Simulation summary

DD-r2SCAN + one-dimensional multiphonon theory with HSE06 coupling predicts that a C_O-V_O pair in m-hafnium dioxide (on the O site with 4 Hf neighbours at a mean 2.20 Å and the O site with 3 Hf neighbours at a mean 2.08 Å, net spin 1 μB at charge -1 and 0 μB at charge -2, in a metastable form at charge -2) (remark: such values missed their lab check badly, and real capture can be far faster) has a σ_n (direct multiphonon, 300 K, q = -1) of 6.5e-18 cm².

r2SCAN + one-dimensional multiphonon theory with HSE06 coupling predicts that an As_Si-Cl_C pair in 4H-silicon carbide (P63mc) (on the hexagonal site of C and the hexagonal site of Si, net spin 0 μB at charge 0 and 1 μB at charge -1) (remark: a lower electronic state was found; depends on the cell's size; one charge would lose its carrier to a band; such values missed their lab check badly, and real capture can be far faster) has a σ_n (direct multiphonon, 300 K, q = 0) of 1.2e-17 cm².